First-principles data

## the reaction NH2N* → NHN* + H* on N/Ti-terminated TiN(100)
rev-vdW-DF2 results
remark: this method missed its lab check
activation energy (E_a) relative to the adsorbed reactant state: 0.95 eV

## glassy W4N, spin-degenerate calculation
r2SCAN results
remark: not checked against measurements; a learned potential made the glass; rough, from one cell
bulk modulus: 300 GPa

## the reaction AlI2* + CoCl2* → AlClI2* + CoCl* on Al/Co-terminated CoAl(110)
RPBE//rev-vdW-DF2 results
remark: a bond is so stretched that an adsorbate may be little more than its pieces; close to its periodic image, so may depend on the cell's size; only an estimate, as no saddle converged; further bonds break past the saddle; the top lies below the separated reactants or products
activation barrier from reactants adsorbed at infinite separation: -0.05 eV

## cubic AlAs, copper interstitial (Cu_i), defects of charge +1 at 1 × 10²⁰ cm⁻³, no scattering by free electrons or holes
r2SCAN + T-matrix and Boltzmann transport results
remark: this method missed its lab check on dopants that give free carriers; the defect's scattering is probably a little low
average inverse relaxation time for phonon-defect scattering at 0.5 THz: 0.018 ns⁻¹
average inverse relaxation time for phonon-defect scattering at 1 THz: 0.67 ns⁻¹
average inverse relaxation time for phonon-defect scattering at 1.5 THz: 41 ns⁻¹
average inverse relaxation time for phonon-defect scattering at 2 THz: 69 ns⁻¹
average inverse relaxation time for phonon-defect scattering at 3 THz: 69 ns⁻¹
average inverse relaxation time for phonon-defect scattering at 4 THz: 110 ns⁻¹

## reaction C2H4* → 2 CH2* on Si/Ti-terminated C54-TiSi2(131) (axes a < b < c)
rev-vdW-DF2 results
remark: not checked against measurements
ΔE_r (each adsorbed species calculated separately): -0.23 eV

## GaInO4Zn (P2/m, no. 10), nitrogen interstitial (N_i), ordered cations, ground-state configuration in each charge state
r2SCAN results
remark: not checked against measurements
relaxation volume in charge state 0: 11.8 Å3

## gaseous Sc(MeCp), name: (methylcyclopentadienyl)scandium
PBE0-D3(BJ)//ωB97X-D3(BJ) results
remark: not checked against measurements
IP_vert: 5.42 eV
ionization energy (adiabatic): 5.36 eV
vertical electron affinity EA_v: 0.48 eV
electron affinity E(optimized neutral) − E(optimized anion): 0.54 eV
E(neutral) − E(anion) at the anion's equilibrium geometry: 0.56 eV

## [Ce(C2H3O2)(H2O)7]2+ in water, tricapped trigonal prismatic, doublet, ligand bound by 2 carboxyl O; ligand, in any protonation state: acetate
B3LYP-D4/C-PCM with no outer waters results
bond length r(O-H) at the H bearing the most positive charge: 0.971 Å
zero point energy E_ZP: 566.8 kJ/mol
CN_Ce: 9

## In-Zn-O in the amorphous phase (In:Zn at. ratio 1:1), In atom (neighbours O at 2.15, 2.19, 2.20, 2.21, 2.21 and 2.29 Å; nearest metal Zn at 2.98 Å; 5.6 Å from the defect) at an O vacancy (charge +1; the missing O was bonded to 2 In and 1 Zn; nearest metals In at 2.0 Å, Zn at 2.1 Å, In at 2.3 Å, In at 3.1 Å and Zn at 3.8 Å)
HSE06 on r2SCAN geometries results
remark: not checked against measurements; a learned potential made the glass; it may ionize in a larger cell; this method's Ga and In couplings were 30 to 70% too small in two measured radicals; the isotropic part lacks core polarization; this form is never the stable one in HSE06
isotropic part of the ¹¹⁵In hyperfine tensor: 64.1 MHz
¹¹⁵In hyperfine interaction along the principal axis of weakest coupling: 62.5 MHz
intermediate-magnitude principal value of the ¹¹⁵In hyperfine tensor: 62.7 MHz
principal ¹¹⁵In hyperfine coupling constant of greatest magnitude: 67.1 MHz

## β-Si3N4 (P63/m), Ge on N's site, charge 0, spin 1/2, on the N site with 3 Si at a mean 1.73 Å, about C3h symmetry, nucleus: Ge with 3 Si at 2.14 Å, part of the defect and with the most spin
HSE06 results
remark: this charge is never the stable one; the isotropic part lacks core polarization
⁷³Ge principal hyperfine coupling constant of smallest magnitude: 18.1 MHz
germanium-73 hyperfine tensor eigenvalue with the middle absolute value: 18.1 MHz
largest-magnitude principal value of the ⁷³Ge hyperfine tensor: -87.1 MHz

## a-HfO2 slab with 6.7 surface OH per nm², reaction O-H* + HfCp2Cl2 → O-Hf(C5H5)2Cl* + HCl (HfCp2Cl2 = dichlorobis(cyclopentadienyl)hafnium) at a full inhibitor layer of (dimethylamino)trimethylsilane (bound by SiMe3(NMe2) + H* → SiC3H9* + C2H7N; 2.5 per nm²), cell footprint 1.19 nm², gas pressure set to 10 Pa
transition-state theory on ωB97M-V//r2SCAN+rVV10 results
remark: not checked against measurements; one patch of a glass that a learned potential made; with estimated vibrations
log10 of the net turnover frequency in s⁻¹ at 150 °C, neglecting competing reactions: -17.8
log10 of the net turnover frequency in s⁻¹ at 250 °C, neglecting competing reactions: -14.1
log10 of the net turnover frequency in s⁻¹ at 350 °C, neglecting competing reactions: -11.7

## the gas-phase ion-pair formation e⁻ + Rh(CO)(PH3) → Rh(PH3)⁻ + CO⁺ + e⁻
ωB97M-V//ωB97X-D3(BJ) results
remark: not checked against measurements; a ground state's spin is unsure
reaction threshold energy from thermochemistry at 0 K: 15.65 eV

## CH2CHCCH bound to the (001) face of β-Mo2N terminated by both molybdenum and nitrogen
RPBE//rev-vdW-DF2 results
remark: the same calculation in rev-vdW-DF2 missed its lab check; the program warned about an electronic state
binding energy to the surface (negative if bound): -2.21 eV
formation energy (reference species: CH4(g), H2(g)): 4.91 eV

## the gas-phase ion-pair formation e⁻ + ZnHBr → ZnBr⁺ + H⁻ + e⁻
PBE0-D3(BJ)//ωB97X-D3(BJ) results
remark: not checked against measurements
reaction threshold energy from thermochemistry at 0 K: 11.32 eV

## bare Cu(111) surface, reaction Mo(MeCp)(CO)2(NO) → C8H6MoNO3* + H* (by C-H scission; Mo(MeCp)(CO)2(NO) = dicarbonyl(methylcyclopentadienyl)(nitrosyl)molybdenum), 0.88 nm² of surface per supercell
rev-vdW-DF2//r2SCAN+rVV10 results
remark: not checked against measurements
reaction energy before product desorption, relative to the separated reactants: -0.25 eV

## Si–N bond cleavage in Si(NH2)3-NHSiF3 (silicon nitride cluster model) via acid hydrolysis with aqueous H3O⁺, associative attack at 1 molar etchant, with 3 more water molecules included explicitly
LC-ωPBE-D3(BJ)/SMD//B3LYP-D4 results
remark: this method missed its lab check
free energy of TS4 (3 hydrogen transfers) relative to the isolated reactants at 25 °C: -29.8 kJ/mol
ΔG(separated reactants → adduct Int4) at 25 °C: -111.5 kJ/mol
Gibbs energy of the fifth transition state relative to the separated reactants (Si-N breaks and H transfer, 25 °C): 4.2 kJ/mol
ΔG of the product complex vs. separated reactants (25 °C): -101.5 kJ/mol

## polar o-phase (Pca21) ZrO2 (111) layer between two grounded V-terminated VN (111) contacts, 6 cation layers, rock-salt VN strained to match the film, abrupt interfaces, single domain, polarization referenced to cubic fluorite
PBEsol on r2SCAN+rVV10 geometries results
remark: the same calculation in HSE06 missed its lab check; the electrode is strained by up to 6.5%; an electrode reconstructed; the film became distorted at an interface
E_C − E_F at the interface that the polarisation points away from: 0.59 eV
E_C − E_F at the interface that the polarisation points towards: 0.85 eV
p-type SBH (polarization away from the interface): 3.22 eV
p-type SBH (polarization into the interface): 2.95 eV

## fcc rhodium (111) junction containing 12.4 carbon atoms per square nanometre at the interface, listed from the bottom up, close-packed rows parallel, the two leads twinned
LAK + Landauer transport results
remark: the same calculation in r2SCAN missed its lab check on sharp joins of pure metals; an idealized interface; a lower structure may exist
resistance–area product (RA): 0.622 fΩ m²
mean probability of electron backscattering at the interface: 57.9 %
Landauer–Büttiker conductance per unit area: 0.9322 ×10¹⁵ S/m²

## alpha-Al2O3 (R-3c, no. 167), substitutional sodium impurity at the aluminum site (Na_Al), charge -2, atom: O with 3 Al at 1.77 to 1.87 Å and 1 Na at 2.04 Å, 2.0 Å from the defect
r2SCAN results
ground-state partial charge on oxygen from Bader analysis: -1.65 e
Bader charge difference Δq of O (defective minus pristine crystal): 0.03 e

## isolated neutral I–Hf atom pair, lowest-lying state found, classical elastic scattering, repulsive part of the interaction, vs. relative kinetic energy
scalar-relativistic PBE0 results
remark: not checked against measurements
transport cross section at 100 eV: 5.86 Å²
transport cross section at 300 eV: 3.71 Å²
transport cross section at 1000 eV: 2.09 Å²
transport cross section at 3000 eV: 1.17 Å²

## O/NiSi2(111) (fluorite, Si-terminated, 15.9 O atoms/nm², random deposition + anneal), 151 Å² surface cell, as-cut distance 0.78 Å from the topmost layer to the (Ni) layer beneath, average of 2 structures
r2SCAN results
remark: not checked against measurements
k∥-conserving fraction of electron reflection: 0.57
fraction of electrons reflected into a different band: 0.35

## IrAl(110) slab with one Cl atom substituted at the Al site 4.4 Å below its Al/Ir-terminated surface
RPBE on rescaled rev-vdW-DF2 geometries results
remark: the same calculation in rev-vdW-DF2 missed its lab check on pure metals
E_f(Cl_Al) vs. HCl(g) − 0.5 H2(g) and solid Al: 7.58 eV

## pristine Ru(0001), ordered monolayer of the thiol C11H24OS (R-SH → RS* + ½ H2, R = 11-hydroxyundecyl), Γ = 5.29 molecules nm⁻², 1/cell
rev-vdW-DF2 results
remark: not checked against measurements
per-molecule reaction energy ΔE_r (from the uncoated surface and gaseous reactant, ΔE_r < 0 favorable): -3.04 eV
reaction energy per unit area relative to the uncoated surface and gas-phase molecules (negative = favorable): -16.1 eV/nm²
work function Φ of the uncoated substrate: 5.35 eV

## In2O3:Lu (Ia-3, 6.25% of In sites, [Lu] = 1.9×10²¹ cm⁻³), ordered array of neutral impurities, 6 nearest-neighbor O, pure host's r2SCAN lattice, local symmetry 2, spin-orbit coupling neglected
LAK on r2SCAN geometries results
remark: the same calculation in HSE06 missed its lab check; another form is close in energy, and other methods may prefer it
calculated doping-induced band gap change between the host-like band edges: 0.188 eV